Ni adatom on Ni-terminated δ-Ni2Si(100), most stable bulk-truncated termination
functional: RPBE + transition-state theory with r²SCAN vibrations
remark: the same calculation in r2SCAN missed its lab check on pure metals' adatoms; a lower path may exist
log10 of the defect's own diffusion coefficient in cm²/s at 300 °C (across [010]): -13.3
log10 of the surface mass-transport diffusivity δD in cm³/s at 100 °C (across [010], stoichiometric crystal): -32.0
log10 of the surface mass-transport diffusivity δD in cm³/s at 300 °C (across [010], stoichiometric crystal): -24.0
log10 of the surface mass-transport diffusivity δD in cm³/s at 400 °C (across [010], stoichiometric crystal): -21.8

iridium vacancy on the (210) face of fcc iridium, unreconstructed
functional: r²SCAN + transition-state theory with r²SCAN vibrations
remark: this method missed its lab check on pure metals' adatoms; this ideal face wouldn't be stable in equilibrium
log10 of the defect's own diffusion coefficient in cm²/s at 300 °C (across [001]): -14.8

adatom of silicon on the Si-terminated (101) facet of NiSi in the MnP structure, top atoms rearranged into the most stable geometry found in the bulk-terminated surface cell
functional: RPBE + transition-state theory with r²SCAN vibrations
remark: the same calculation in r2SCAN missed its lab check on pure metals' adatoms; a lower path may exist; this form of the face wouldn't be stable in equilibrium
log10 of the defect's own diffusion coefficient in cm²/s at 300 °C (across [010]): -8.7

the Al adatom on Al/Ni-terminated D513 Ni2Al3(01-11), ideal cut, lowest-energy termination
functional: PBEsol + transition-state theory with r²SCAN vibrations
remark: the same calculation in r2SCAN missed its lab check on pure metals' adatoms; this ideal face wouldn't be stable in equilibrium
log10 of the defect's own diffusion coefficient in cm²/s at 300 °C (across [100]): -7.2
log10 of the surface mass-transport diffusivity δD in cm³/s at 100 °C (across [100], stoichiometric crystal): -21.8
log10 of the surface mass-transport diffusivity δD in cm³/s at 300 °C (across [100], stoichiometric crystal): -17.5
log10 of the surface mass-transport diffusivity δD in cm³/s at 400 °C (across [100], stoichiometric crystal): -16.3

titanium monosilicide [Pnma, orthorhombic], interstitial Si (Siᵢ)
functional: RPBE + transition-state theory with r²SCAN vibrations
remark: the same calculation in r2SCAN missed its lab check on diffusion in compounds
log10 of the defect's own diffusion coefficient in cm²/s at 300 °C (along b): -14.5

Ta2Si [I4/mcm], Ta-Si divacancy
functional: r²SCAN + transition-state theory with r²SCAN vibrations
remark: this method missed its lab check on diffusion in compounds
log10 of the defect's own diffusion coefficient in cm²/s at 300 °C (in the basal plane): -15.3

the Al vacancy on Al-terminated D022 Al3Nb(001), ideal cut, lowest-energy termination
functional: PBEsol + transition-state theory with r²SCAN vibrations
remark: the same calculation in r2SCAN missed its lab check on pure metals' adatoms; this ideal face wouldn't be stable in equilibrium
log10 of the defect's own diffusion coefficient in cm²/s at 300 °C: -5.7

single Si atom adsorbed on the (001) surface (Hf/Si termination) of C49-structured HfSi₂, unreconstructed
functional: r²SCAN + transition-state theory with r²SCAN vibrations
remark: this method missed its lab check on pure metals' adatoms; a lower path may exist; uses lower magnetic states in which it wasn't relaxed; this ideal face wouldn't be stable in equilibrium
log10 of the defect's own diffusion coefficient in cm²/s at 300 °C (across [100]): -15.9

lanthanum disilicide [I4₁/amd, tetragonal], interstitial Si (Siᵢ)
functional: r²SCAN + transition-state theory with r²SCAN vibrations
remark: this method missed its lab check on diffusion in compounds; a lower path may exist
log10 of the defect's own diffusion coefficient in cm²/s at 300 °C (along c): -7.0

zirconium trialuminide [I4/mmm, tetragonal], aluminum–zirconium divacancy, Al3Zr-type structure
functional: RPBE + transition-state theory with r²SCAN vibrations
remark: the same calculation in r2SCAN missed its lab check on diffusion in compounds; a lower path may exist
log10 of the defect's own diffusion coefficient in cm²/s at 300 °C (in the basal plane): -18.9

vacancy on the Al sublattice at the Al-terminated (101) facet of D0_22-ordered Al₃V, most stable bulk-truncated termination
functional: PBEsol + transition-state theory with r²SCAN vibrations
remark: the same calculation in r2SCAN missed its lab check on pure metals' adatoms; a lower form of the defect may exist; this ideal face wouldn't be stable in equilibrium
log10 of the defect's own diffusion coefficient in cm²/s at 300 °C (across [010]): -9.5
log10 of the surface mass-transport diffusivity δD in cm³/s at 100 °C (across [010], stoichiometric crystal): -27.1
log10 of the surface mass-transport diffusivity δD in cm³/s at 300 °C (across [010], stoichiometric crystal): -20.9
log10 of the surface mass-transport diffusivity δD in cm³/s at 400 °C (across [010], stoichiometric crystal): -19.1

adsorbed Ru atom on Al/Ru-terminated Ru₂Al₃(112) (Os₂Al₃ type), most stable bulk-truncated termination
functional: PBEsol + transition-state theory with r²SCAN vibrations
remark: the same calculation in r2SCAN missed its lab check on pure metals' adatoms; a lower path may exist; this ideal face wouldn't be stable in equilibrium; uses lower magnetic states in which it wasn't relaxed
log10 of the defect's own diffusion coefficient in cm²/s at 300 °C (across [-110]): -18.6
log10 of the surface mass-transport diffusivity δD in cm³/s at 100 °C (across [-110], stoichiometric crystal): -51.8
log10 of the surface mass-transport diffusivity δD in cm³/s at 300 °C (across [-110], stoichiometric crystal): -37.0
log10 of the surface mass-transport diffusivity δD in cm³/s at 400 °C (across [-110], stoichiometric crystal): -33.0

Si vacancy on Rh-terminated Pnma Rh2Si(100), most stable bulk-truncated termination
functional: r²SCAN + transition-state theory with r²SCAN vibrations
remark: this method missed its lab check on pure metals' adatoms
log10 of the defect's own diffusion coefficient in cm²/s at 300 °C (across [010]): -19.3
log10 of the surface mass-transport diffusivity δD in cm³/s at 100 °C (across [010], stoichiometric crystal): -46.8
log10 of the surface mass-transport diffusivity δD in cm³/s at 300 °C (across [010], stoichiometric crystal): -33.4
log10 of the surface mass-transport diffusivity δD in cm³/s at 400 °C (across [010], stoichiometric crystal): -29.7

rhodium silicide [Pnma, orthorhombic], interstitial Rh (Rhᵢ)
functional: RPBE + transition-state theory with r²SCAN vibrations
remark: the same calculation in r2SCAN missed its lab check on diffusion in compounds; a lower path may exist
log10 of the defect's own diffusion coefficient in cm²/s at 300 °C (along c): -16.3

single Al adatom on the Lu-terminated (100) surface of C15-Al₂Lu, most stable bulk-truncated termination
functional: r²SCAN + transition-state theory with r²SCAN vibrations
remark: this method missed its lab check on pure metals' adatoms; uses lower magnetic states in which it wasn't relaxed; this ideal face wouldn't be stable in equilibrium
log10 of the defect's own diffusion coefficient in cm²/s at 300 °C (along the slower of two perpendicular surface axes): -10.6

Al₃Cu₂ [P3̄m1, trigonal], interstitial Al (Alᵢ)
functional: r²SCAN + transition-state theory with r²SCAN vibrations
remark: this method missed its lab check on diffusion in compounds
log10 of the defect's own diffusion coefficient in cm²/s at 300 °C (in the basal plane): -7.2

PdSi [Pnma], Si on Pd's site paired with one Pd vacancy
functional: PBEsol + transition-state theory with r²SCAN vibrations
remark: the same calculation in r2SCAN missed its lab check on diffusion in compounds; a lower path may exist
log10 of the defect's own diffusion coefficient in cm²/s at 300 °C (along c): -20.8

the Al adatom on fcc Al(110), ideal cut
functional: RPBE + transition-state theory with r²SCAN vibrations
remark: the same calculation in r2SCAN missed its lab check; this ideal face wouldn't be stable in equilibrium
log10 of the defect's own diffusion coefficient in cm²/s at 300 °C (across [-110]): -5.6

single Al vacancy at the Al-terminated OsAl(100) surface (CsCl type), most stable bulk-truncated termination
functional: RPBE + transition-state theory with r²SCAN vibrations
remark: the same calculation in r2SCAN missed its lab check on pure metals' adatoms; uses lower magnetic states in which it wasn't relaxed
log10 of the defect's own diffusion coefficient in cm²/s at 300 °C: -13.4
log10 of the surface mass-transport diffusivity δD in cm³/s at 100 °C (stoichiometric crystal): -39.5
log10 of the surface mass-transport diffusivity δD in cm³/s at 300 °C (stoichiometric crystal): -28.7
log10 of the surface mass-transport diffusivity δD in cm³/s at 400 °C (stoichiometric crystal): -25.7

yttrium monosilicide [Cmcm, orthorhombic], yttrium–silicon divacancy
functional: PBEsol + transition-state theory with r²SCAN vibrations
remark: the same calculation in r2SCAN missed its lab check on diffusion in compounds; a lower path may exist
log10 of the defect's own diffusion coefficient in cm²/s at 300 °C (along a): -16.6

zirconium monosilicide [Cmcm, orthorhombic], substitutional Si on the Zr sublattice paired with a single Zr vacancy
functional: r²SCAN + transition-state theory with r²SCAN vibrations
remark: this method missed its lab check on diffusion in compounds; a lower path may exist
log10 of the defect's own diffusion coefficient in cm²/s at 300 °C (along b): -30.2

AlHf [Cmcm, orthorhombic], interstitial Hf (Hfᵢ)
functional: RPBE + transition-state theory with r²SCAN vibrations
remark: the same calculation in r2SCAN missed its lab check on diffusion in compounds; its lowest form is Hf on Al's site plus Al interstitial
log10 of the defect's own diffusion coefficient in cm²/s at 300 °C (along c): -14.4

scandium monosilicide [Cmcm, orthorhombic], interstitial Sc (Scᵢ)
functional: PBEsol + transition-state theory with r²SCAN vibrations
remark: the same calculation in r2SCAN missed its lab check on diffusion in compounds
log10 of the defect's own diffusion coefficient in cm²/s at 300 °C (along a): -8.9

AlSc [Pm3̄m, cubic], Sc vacancy defect (v_Sc)
functional: RPBE + transition-state theory with r²SCAN vibrations
remark: the same calculation in r2SCAN missed its lab check on diffusion in compounds
log10 of the defect's own diffusion coefficient in cm²/s at 300 °C: -12.4